Calculated properties

With r²SCAN, we obtain for SrPd2F8 (strontium palladium fluoride) (space group C2/m, no. 12) (remark: has imaginary modes) a lowest phonon frequency ω_min (imaginary shown as negative) of -37 cm⁻¹, a highest lattice vibrational frequency of 650 cm⁻¹ and a frequency of the uppermost LO branch as q → 0 of 650 cm⁻¹. Calculations on SrCa2Sc6O12 (strontium calcium scandium oxide) (space group P-3, no. 147) with r²SCAN (remark: has imaginary modes) yield a lowest phonon frequency ω_min (imaginary shown as negative) of -65 cm⁻¹, a highest lattice vibrational frequency of 679 cm⁻¹ and a frequency of the uppermost LO branch as q → 0 of 676 cm⁻¹. Calculations on Nb4Zn2C (space group Fd-3m) with r²SCAN (remark: has imaginary modes) yield a lowest phonon frequency ω_min (imaginary shown as negative) of -18 cm⁻¹ and a highest lattice vibrational frequency of 595 cm⁻¹. With r²SCAN+rVV10, we obtain for Ba2SrSnS4 (barium strontium tin sulfide) (space group Imma, no. 74) (remark: has imaginary modes) a lowest phonon frequency ω_min (imaginary shown as negative) of -78 cm⁻¹, a highest lattice vibrational frequency of 266 cm⁻¹ and a frequency of the uppermost LO branch as q → 0 of 266 cm⁻¹. Calculations on Ag4MnSe4 (silver manganese selenide) (space group I-42m, no. 121) with r²SCAN (remark: has imaginary modes) yield a lowest phonon frequency ω_min (imaginary shown as negative) of -37 cm⁻¹. Calculations on SmRh3Si2 (space group P6/mmm) with r²SCAN (remark: has imaginary modes) yield a lowest phonon frequency ω_min (imaginary shown as negative) of -127 cm⁻¹ and a highest lattice vibrational frequency of 478 cm⁻¹. With r²SCAN, we obtain for Ba4Bi3CuO12 (space group Im-3m) (remark: has imaginary modes) a lowest phonon frequency ω_min (imaginary shown as negative) of -68 cm⁻¹. With r²SCAN, we obtain for YScGeO5 (space group C2/c, no. 15) (remark: has imaginary modes) a lowest phonon frequency ω_min (imaginary shown as negative) of -65 cm⁻¹, a highest lattice vibrational frequency of 829 cm⁻¹ and a frequency of the uppermost LO branch as q → 0 of 823 cm⁻¹. With r²SCAN, we obtain for CaCu2GaF8 (calcium copper gallium fluoride) (space group C2/m, no. 12) (remark: has imaginary modes) a lowest phonon frequency ω_min (imaginary shown as negative) of -26 cm⁻¹. Calculations on SrNiRu2O8 (space group C2/m) with r²SCAN+U (remark: has imaginary modes) yield a lowest phonon frequency ω_min (imaginary shown as negative) of -82 cm⁻¹, a highest lattice vibrational frequency of 874 cm⁻¹ and a frequency of the uppermost LO branch as q → 0 of 874 cm⁻¹. With r²SCAN+U, we obtain for MnTaO4 (manganese tantalum oxide) (space group P2/c, no. 13) (remark: has imaginary modes) a lowest phonon frequency ω_min (imaginary shown as negative) of -139 cm⁻¹ and a highest lattice vibrational frequency of 807 cm⁻¹. Calculations on K3SiF7 (space group P4/mbm, no. 127) with r²SCAN (remark: has imaginary modes) yield a lowest phonon frequency ω_min (imaginary shown as negative) of -43 cm⁻¹, a highest lattice vibrational frequency of 805 cm⁻¹ and a frequency of the uppermost LO branch as q → 0 of 800 cm⁻¹. Calculations on SrLaAuSe3 (strontium lanthanum gold selenide) (space group Cmcm, no. 63) with r²SCAN+rVV10 (remark: has imaginary modes) yield a lowest phonon frequency ω_min (imaginary shown as negative) of -16 cm⁻¹, a highest lattice vibrational frequency of 197 cm⁻¹ and a frequency of the uppermost LO branch as q → 0 of 197 cm⁻¹. With r²SCAN, we obtain for YAuSnS3 (space group Cmcm) (remark: has imaginary modes) a lowest phonon frequency ω_min (imaginary shown as negative) of -31 cm⁻¹, a highest lattice vibrational frequency of 354 cm⁻¹ and a frequency of the uppermost LO branch as q → 0 of 353 cm⁻¹. With r²SCAN+rVV10, we obtain for C12H30Cl3CoN6 (space group R-3) (remark: has imaginary modes) a lowest phonon frequency ω_min (imaginary shown as negative) of -20 cm⁻¹, a highest lattice vibrational frequency of 3332 cm⁻¹ and a frequency of the uppermost LO branch as q → 0 of 3332 cm⁻¹. Calculations on KAg3Te2 (potassium silver telluride) (space group C2/m, no. 12) with r²SCAN+rVV10 (remark: has imaginary modes) yield a lowest phonon frequency ω_min (imaginary shown as negative) of -11 cm⁻¹, a highest lattice vibrational frequency of 169 cm⁻¹ and a frequency of the uppermost LO branch as q → 0 of 161 cm⁻¹. With r²SCAN, we obtain for ordered GaAl2O5 (space group Pnnm, no. 58) (remark: has imaginary modes) a lowest phonon frequency ω_min (imaginary shown as negative) of -40 cm⁻¹ and a highest lattice vibrational frequency of 961 cm⁻¹. Calculations on MnWO3F2 (space group Cmcm, no. 63) with r²SCAN+U (remark: has imaginary modes) yield a lowest phonon frequency ω_min (imaginary shown as negative) of -44 cm⁻¹, a highest lattice vibrational frequency of 1026 cm⁻¹ and a frequency of the uppermost LO branch as q → 0 of 1026 cm⁻¹. With r²SCAN+rVV10, we obtain for CsPaCl5 (cesium protactinium chloride) (space group C2/c, no. 15) (remark: has imaginary modes) a lowest phonon frequency ω_min (imaginary shown as negative) of -15 cm⁻¹, a highest lattice vibrational frequency of 331 cm⁻¹ and a frequency of the uppermost LO branch as q → 0 of 331 cm⁻¹. With r²SCAN, we obtain for B2 TiRh (space group Pm-3m) (remark: has imaginary modes) a lowest phonon frequency ω_min (imaginary shown as negative) of -47 cm⁻¹ and a highest lattice vibrational frequency of 267 cm⁻¹. Calculations on Li2Nb4O11 (lithium niobium oxide) (space group C2/m, no. 12) with r²SCAN+rVV10 (remark: has imaginary modes) yield a lowest phonon frequency ω_min (imaginary shown as negative) of -200 cm⁻¹, a highest lattice vibrational frequency of 1029 cm⁻¹ and a frequency of the uppermost LO branch as q → 0 of 1029 cm⁻¹. Calculations on As3Se4 (space group R-3m) with r²SCAN+rVV10 (remark: has imaginary modes) yield a lowest phonon frequency ω_min (imaginary shown as negative) of -98 cm⁻¹ and a highest lattice vibrational frequency of 212 cm⁻¹. With r²SCAN, we obtain for BaCo2S3 (space group Cmcm) (remark: has imaginary modes) a lowest phonon frequency ω_min (imaginary shown as negative) of -25 cm⁻¹. Calculations on ordered Ba0.75Ca0.25O (space group Amm2, no. 38) with r²SCAN (remark: has imaginary modes) yield a lowest phonon frequency ω_min (imaginary shown as negative) of -156 cm⁻¹, a highest lattice vibrational frequency of 458 cm⁻¹ and a frequency of the uppermost LO branch as q → 0 of 458 cm⁻¹. Calculations on Sr2MnWO6 (space group C2/m) with r²SCAN+U (remark: has imaginary modes) yield a lowest phonon frequency ω_min (imaginary shown as negative) of -63 cm⁻¹ and a highest lattice vibrational frequency of 823 cm⁻¹. With r²SCAN, we obtain for Ca3ZnO4 (calcium zinc oxide) (space group P4/mmm, no. 123) (remark: has imaginary modes) a lowest phonon frequency ω_min (imaginary shown as negative) of -170 cm⁻¹, a highest lattice vibrational frequency of 667 cm⁻¹ and a frequency of the uppermost LO branch as q → 0 of 667 cm⁻¹. With r²SCAN, we obtain for rubidium disilicate (Rb2Si2O5) (space group C2/c, no. 15) (remark: has imaginary modes) a lowest phonon frequency ω_min (imaginary shown as negative) of -36 cm⁻¹, a highest lattice vibrational frequency of 1178 cm⁻¹ and a frequency of the uppermost LO branch as q → 0 of 1178 cm⁻¹. With r²SCAN+rVV10, we obtain for BaYS2F (space group P4/mmm, no. 123) (remark: has imaginary modes) a lowest phonon frequency ω_min (imaginary shown as negative) of -47 cm⁻¹, a highest lattice vibrational frequency of 545 cm⁻¹ and a frequency of the uppermost LO branch as q → 0 of 518 cm⁻¹. With r²SCAN, we obtain for GaSnF5 (gallium tin fluoride) (space group C2/c, no. 15) (remark: has imaginary modes) a lowest phonon frequency ω_min (imaginary shown as negative) of -71 cm⁻¹, a highest lattice vibrational frequency of 595 cm⁻¹ and a frequency of the uppermost LO branch as q → 0 of 595 cm⁻¹. Calculations on K2NaVF6 (potassium sodium vanadium fluoride) (space group R-3m, no. 166) with r²SCAN+U (remark: has imaginary modes) yield a lowest phonon frequency ω_min (imaginary shown as negative) of -40 cm⁻¹, a highest lattice vibrational frequency of 600 cm⁻¹ and a frequency of the uppermost LO branch as q → 0 of 600 cm⁻¹. Calculations on BiAlSbO6 (space group P-31c, no. 163) with r²SCAN (remark: has imaginary modes) yield a lowest phonon frequency ω_min (imaginary shown as negative) of -356 cm⁻¹. Calculations on beta-yttrium fluorosulfide with r²SCAN (remark: has imaginary modes) yield a lowest phonon frequency ω_min (imaginary shown as negative) of -114 cm⁻¹ and a highest lattice vibrational frequency of 533 cm⁻¹.